Simulation summary

PET-OMat-S (machine-learned potential) run on CrMn2GaN (P4/mmm) finished: average volume per atom = 11.0 Å^3/atom
PBEsol run on SnGeSi₂O₈ (Immm), [100] axis strained uniaxially by +1% finished: average volume per atom = 9.3 Å^3/atom
PBEsol run on Sn3GeO8 (Immm) finished: average volume per atom = 11.5 Å^3/atom
rev-vdW-DF2 run on ZnSnO₂ (P4mm), under 2 GPa finished: average volume per atom = 15.9 Å^3/atom